Calculated properties

According to HSE06, ordered Mg₀.₅Cd₀.₅S [P3m1] (+2% equibiaxial strain in (101̄0)) has a calculated energy band gap of 2.83 eV.
According to r²SCAN, ordered Mg₀.₂₅Zn₀.₇₅Se [P4̄3m] (remark: without LO-TO splitting) has an ω_max(Γ) of 303 1/cm.
At the r²SCAN level, U₂Ru₂Ga [P4/mbm] shows a calculated energy band gap of 0.00 eV.
At the r²SCAN level, Ti₄CoCu₈Al₃ [P4/mmm] (+0.8% equibiaxial strain in (001)) shows a magnetization M of 0.32 μB/atom.
According to HSE06, Ca2Ta2O7 [C2/m] has a calculated direct gap E_g,dir of 6.375 eV.
According to PBEsol, Ba₂CaTaS₆ [C2/m] has an atomic volume of 24.7 Å3/atom.
According to CHGNet 0.3.0 (machine-learned potential), NiAg3O6 [Cmmm] (remark: doubtful: it relaxed to a cell whose proportions differ from the given one's by over 8%) has a G_H of 31.67 GPa, a VRH-averaged elastic modulus E of 87.17 GPa, a Poisson's ratio (Voigt–Reuss–Hill average) of 0.376, a longitudinal wave velocity of the polycrystalline aggregate of 5.048 km s⁻¹, a transverse wave speed c_T in a polycrystalline solid of 2.250 km s⁻¹ and a Debye characteristic temperature from elastic data of 324.0 K.
At the r²SCAN level, MgNiC2 [P4/nmm] shows a bulk modulus B_0 of 152 GPa.
According to MACE-MPA-0 (machine-learned potential), ordered Mg₀.₂₅Cd₀.₂₅Zn₀.₅Se [I4̄m2] has a ΔE_f of -0.63 eV per atom.
According to HSE12, FePdSb [P4/nmm] (spin-parallel state) has a density of states N(E) averaged over approximately E_F ± 0.4 eV of 0.313 states/eV per atom, a spin polarisation in the vicinity of the Fermi level of -18.99 % and a largest atomic spin magnetic moment of 3.297 Bohr magnetons.
At the r²SCAN level, Zn₂BiSbO₆ [R3̄] shows a calculated energy band gap of 2.67 eV.
At the PBEsol level, Ga₃AlNSb₃ [Pmm2] shows an atomic volume of 22.8 Å3/atom.
At the PET-OMat-S (machine-learned potential) level, Ru₄NiCu₃Al₈ [Amm2] (-1% equibiaxial strain in (010)) shows an atomic volume of 13.2 Å3/atom.
According to r²SCAN, InGa₆P₇ [I4̄m2] (-1% equibiaxial strain in (110)) has an orientationally averaged effective hole mass (harmonic average) of 0.254 m_0, an E(ε) − E(0) of 2.037 meV atom⁻¹ and an average of the two in-plane principal stresses (tension taken as positive) of -1.455 GPa.
At the mTASK level, MgHg₂Zn₃Te₆ [P3m1] (-3.6% equibiaxial strain in (101̄0)) shows a calculated energy band gap of 1.14 eV.
At the vdW-DF-cx level, MgS [P3m1] shows a calculated energy band gap of 3.43 eV.
According to PBEsol, Au₆Si [P4/mmm] (remark: without LO-TO splitting) has an ω_max(Γ) of 291 1/cm.
At the r2SCANh level, C₁₀H₁₂N₂O₈S₂ [P1̄] (-1% equibiaxial strain in (001)) shows a calculated direct gap E_g,dir of 4.768 eV.
According to HSE06+D3, COTe [R3m] has an electron band mass of 1.14 m_0.
According to HSE12s, ordered SbTeSe₀.₇₅S₀.₂₅ [P1] (under uniaxial strain of -3% in the [010] direction) has a calculated energy band gap of 0.00 eV.
According to PET-OMat-S (machine-learned potential), Mg₃Pt₂Cd₂ [R3̄m] has an atomic volume of 19.6 Å3/atom.
According to PBEsol, Nb15Co [Cmmm] has a bulk modulus B_0 of 186 GPa.
According to PET-OMAD-S (machine-learned potential), Mo₃Se₅Te [Cm] (remark: doubtful: it includes the strain energy of another functional's geometry) has a ΔE_f of -0.62 eV per atom.
According to GLLB-SC, tetragonal SrHfO₃ has an electron band mass of 0.69 m_0.
At the HSE06 level, CuScSeTe [R3m] shows a calculated direct gap E_g,dir of 1.694 eV.
At the MS-PBEl level, WMo₃VC₅ [Amm2] (remark: doubtful: it includes the strain energy of another functional's geometry) shows a ΔE_f of -0.09 eV per atom.
At the LDA level, B2 TiRu shows an elastic stiffness coefficient c44 of 93.02 GPa, a Poisson's ratio (Voigt–Reuss–Hill average) of 0.296, a longitudinal wave velocity of the polycrystalline aggregate of 6.730 km s⁻¹, a transverse wave speed c_T in a polycrystalline solid of 3.622 km s⁻¹ and a Debye characteristic temperature from elastic data of 502.1 K.
According to r2SCAN+D4, LuF3 [Pm-3m] has a calculated direct gap E_g,dir of 6.633 eV.
According to PBEsol, SrMnZn₃ [Pm3̄m] (remark: not the ground state) has a magnetization M of 0.00 μB/atom.
At the r²SCAN level, ordered Cs₀.₂₅Rb₀.₂₅Li₀.₅Br [Imm2] shows an atomic volume of 32.9 Å3/atom.
According to SevenNet-0 (machine-learned potential), Y₂ScCu₉ [R3̄m] (remark: without LO-TO splitting) has an ω_max(Γ) of 270 1/cm.
Experimentally, unstrained CdSnO3 (ilmenite, R-3) has a band gap of 3.07 eV. According to evGW@r2SCAN, ilmenite CdSnO3 [R-3] (+2.4% uniaxial strain along [1-100]) has a calculated direct gap E_g,dir of 2.999 eV.